Calculated properties

tetragonal BaSn2Ge (No. 121) by MACE-MPA-0 (machine-learned potential) -> polycrystalline shear modulus in the Voigt-Reuss-Hill approximation 12.86 GPa, Young's modulus E in the Hill approximation 34.34 GPa, Γ-point frequency of the computational cell's topmost phonon branch 150.7 cm-1, energy relative to the composition-weighted average of BaGe3 and BaSn3 in their I4/mmm forms 27.57 meV per atom, Poisson's ratio from the Hill-averaged bulk and shear moduli 0.335, longitudinal sound speed in the polycrystalline material 2.899 km s⁻¹
orthorhombic BeZnTe2 (No. 26) by PBEsol+D3(BJ) -> cell volume per atom 23.9 Å^3/atom
tetragonal VIr2 (No. 141), (001)-oriented surface, 11.5 Å slab by v2-sregTM -> magnetic moment 0.11 Bohr magnetons per atom
Nb2Mn2Ni2AlGa (P-4m2) by r²SCAN-L (remark: doubtful: it includes the strain energy of another functional's geometry) -> energy relative to the composition-weighted average of NbMnNiAl and NbMnNiGa in their F-43m forms -0.258 meV per atom